{"formula": "CaMn₂P₂", "sg": "P-3m1, No. 164", "xc": "r2SCAN+rVV10", "density [g/cm³]": 3.65, "energy above competing phases [meV/atom]": -115, "cohesive energy [eV/atom]": 4.23}